| crystal | theory | remark | shortest Ru(adsorbate)–Ru(surface) bond length [angstrom] | d$_{min}$(C–Ru), adsorbate C to surface Ru [angstrom] | d$_{min}$(O–Ru), adsorbate O to surface Ru [angstrom] | max. C-C bond length (adsorbate) [angstrom] | internal Ru-O bond length of the adsorbate [angstrom] |
|---|---|---|---|---|---|---|---|
| RuO(CH2CHCHCH2) adsorbed on Ru(10-15) | rev-vdW-DF2 | a bond is so stretched that an adsorbate may be little more than its pieces | 2.46 | 2.11 | 2.02 | 1.45 | 1.86 |